Computed values

When a Cd–F defect pair (Cd_Ga–F_i) in GaN (gallium mononitride) (defect charge -1, near-Cs geometry, strictly C1) is calculated with r2SCAN, the average distance between the defect F atom and 2 neighboring Ga atoms is 2.022 Å and the net spin magnetic moment is 1 μ_B.